Computed values

r2SCAN+rVV10 predicts that PbS (space group C2/c) has a Wulff-shape surface energy Σγ_hkl A_hkl/ΣA_hkl of 0.33 J/m2, a percentage area of the main crystallographic form in the equilibrium habit of 45 %, an equilibrium crystal shape (ECS) flatness of 1.82, an elongation of the equilibrium morphology of 1.02, a particle sphericity from the Wulff construction of 0.85 and a 5 nm particle formation energy of -0.555 eV per atom.